Computed values

PET-MAD-S 1.6 (machine-learned potential) run on Pb3CdS4 (P4/mmm) finished: bulk modulus B = 57 GPa